Within DD-PBE0 on HSE06 geometries, the Sc_Hf–Lu_Hf center in baddeleyite-type HfO2 (defect charge -1, electron spin 1/2, point symmetry ~C1) (remark: this charge is never the stable one) is found to have a total hafnium spin population of -0.01 electrons, a total lutetium spin population of 0.00 electrons, a total oxygen spin population of 1.03 electrons and a total scandium spin population of -0.01 electrons.